{"compound": "the gas-phase protolysis W(CH3O)F5 + CH3OH → W(CH3O)2F4 + HF", "method": "transition-state theory with Eckart tunneling on ωB97M-V//ωB97X-D3(BJ)", "remark": "this method missed its lab check on rates", "log10 of the reaction probability per collision (100 °C, high-pressure limit)": -13.7, "log10 of the reaction probability per collision (200 °C, high-pressure limit)": -12.1, "log10 of the reaction probability per collision (300 °C, high-pressure limit)": -11.1, "log10 of the reaction probability per collision (400 °C, high-pressure limit)": -10.3}
{"compound": "gas-phase formation of Pt(SiCl3)Cl(CO)2 and HCl from PtCl2(CO)2 and SiHCl3 by silylation", "method": "transition-state theory with Eckart tunneling on ωB97M-V//ωB97X-D3(BJ)", "remark": "not checked against measurements; a lower saddle may exist", "log10 of the reaction probability per collision (100 °C, high-pressure limit)": -23.0, "log10 of the reaction probability per collision (200 °C, high-pressure limit)": -19.4, "log10 of the reaction probability per collision (300 °C, high-pressure limit)": -17.0, "log10 of the reaction probability per collision (400 °C, high-pressure limit)": -15.4}
{"compound": "gas-phase reaction W(NH2)2Cl4 + NH3 → W(NH2)3Cl3 + HCl", "method": "transition-state theory with Eckart tunneling on ωB97M-V//ωB97X-D3(BJ)", "remark": "this method missed its lab check on rates", "log10 of the reaction probability per collision (100 °C, high-pressure limit)": -8.0, "log10 of the reaction probability per collision (200 °C, high-pressure limit)": -7.3, "log10 of the reaction probability per collision (300 °C, high-pressure limit)": -6.8, "log10 of the reaction probability per collision (400 °C, high-pressure limit)": -6.5}
{"compound": "vapor-phase ligand metathesis of W(CH3)F5 with Al(CH3)3 giving W(CH3)2F4 and Al(CH3)2F", "method": "transition-state theory with Eckart tunneling on ωB97M-V//ωB97X-D3(BJ) (ωB97X-V for some structures)", "remark": "not checked against measurements; in ωB97M-V at 300 °C it's limited by collisions, so only an upper bound; overstated, as the saddle lies below the reactants", "log10 of the reaction probability per collision (100 °C, high-pressure limit)": 0.0, "log10 of the reaction probability per collision (200 °C, high-pressure limit)": 0.0, "log10 of the reaction probability per collision (300 °C, high-pressure limit)": 0.0, "log10 of the reaction probability per collision (400 °C, high-pressure limit)": -0.2}
{"compound": "gas-phase reaction NbF5 + HBr → NbBrF4 + HF", "method": "transition-state theory with Eckart tunneling on ωB97M-V//ωB97X-D3(BJ)", "remark": "this method missed its lab check on rates", "log10 of the reaction probability per collision (100 °C, high-pressure limit)": -8.2, "log10 of the reaction probability per collision (200 °C, high-pressure limit)": -7.2, "log10 of the reaction probability per collision (300 °C, high-pressure limit)": -6.6, "log10 of the reaction probability per collision (400 °C, high-pressure limit)": -6.1}
{"compound": "gas-phase reaction WO(OH)Cl3 + H2O → WO(OH)2Cl2 + HCl", "method": "transition-state theory with Eckart tunneling on ωB97M-V//ωB97X-D3(BJ)", "remark": "this method missed its lab check on rates", "log10 of the reaction probability per collision (100 °C, high-pressure limit)": -4.9, "log10 of the reaction probability per collision (200 °C, high-pressure limit)": -4.9, "log10 of the reaction probability per collision (300 °C, high-pressure limit)": -4.9, "log10 of the reaction probability per collision (400 °C, high-pressure limit)": -4.8}
{"compound": "gas-phase reaction Sn(CH3)2(NH2)2 + NH3 → Sn(CH3)(NH2)3 + CH4", "method": "transition-state theory with Eckart tunneling on ωB97M-V//ωB97X-D3(BJ)", "remark": "this method missed its lab check on rates", "log10 of the reaction probability per collision (100 °C, high-pressure limit)": -26.2, "log10 of the reaction probability per collision (200 °C, high-pressure limit)": -21.7, "log10 of the reaction probability per collision (300 °C, high-pressure limit)": -18.7, "log10 of the reaction probability per collision (400 °C, high-pressure limit)": -16.5}
{"compound": "gas-phase addition of H2S to MoO2Cl2 to form MoO(OH)(SH)Cl2", "method": "transition-state theory with Eckart tunneling on ωB97M-V//ωB97X-D3(BJ)", "remark": "not checked against measurements; may be far slower at low pressure", "log10 of the reaction probability per collision (100 °C, high-pressure limit)": -17.2, "log10 of the reaction probability per collision (200 °C, high-pressure limit)": -14.6, "log10 of the reaction probability per collision (300 °C, high-pressure limit)": -12.9, "log10 of the reaction probability per collision (400 °C, high-pressure limit)": -11.6}
{"compound": "gas-phase insertion Ru(CH3)Cp(CO)2 + SiF2 → Ru(SiF2CH3)Cp(CO)2", "method": "transition-state theory with Eckart tunneling on ωB97M-V//ωB97X-D3(BJ)", "remark": "this method missed its lab check on rates; one step's saddle wasn't found in DFT; may be far slower at low pressure", "log10 of the reaction probability per collision (100 °C, high-pressure limit)": -17.6, "log10 of the reaction probability per collision (200 °C, high-pressure limit)": -15.0, "log10 of the reaction probability per collision (300 °C, high-pressure limit)": -13.3, "log10 of the reaction probability per collision (400 °C, high-pressure limit)": -12.1}
{"compound": "the gas-phase protolysis W(CH3)6 + HI → W(CH3)5I + CH4", "method": "transition-state theory with Eckart tunneling on ωB97M-V//ωB97X-D3(BJ)", "remark": "this method missed its lab check on rates", "log10 of the reaction probability per collision (100 °C, high-pressure limit)": -10.6, "log10 of the reaction probability per collision (200 °C, high-pressure limit)": -9.4, "log10 of the reaction probability per collision (300 °C, high-pressure limit)": -8.6, "log10 of the reaction probability per collision (400 °C, high-pressure limit)": -8.1}
{"compound": "gas-phase CH3OH oxidative addition at (acac)Rh(COD) forming (acac)RhH(CH3O)(COD)", "system": "acac: acetylacetonate, cod: 1,5-cyclooctadiene", "method": "transition-state theory with Eckart tunneling on ωB97M-V//ωB97X-D3(BJ)", "remark": "this method missed its lab check on rates; may be far slower at low pressure", "log10 of the reaction probability per collision (100 °C, high-pressure limit)": -28.0, "log10 of the reaction probability per collision (200 °C, high-pressure limit)": -23.4, "log10 of the reaction probability per collision (300 °C, high-pressure limit)": -20.3, "log10 of the reaction probability per collision (400 °C, high-pressure limit)": -18.1}
{"compound": "vapor-phase ligand metathesis of GeCl4 with In(CH3)3 giving GeCl3CH3 and In(CH3)2Cl", "method": "transition-state theory with Eckart tunneling on ωB97M-V//ωB97X-D3(BJ)", "remark": "not checked against measurements", "log10 of the reaction probability per collision (100 °C, high-pressure limit)": -15.6, "log10 of the reaction probability per collision (200 °C, high-pressure limit)": -13.6, "log10 of the reaction probability per collision (300 °C, high-pressure limit)": -12.3, "log10 of the reaction probability per collision (400 °C, high-pressure limit)": -11.3}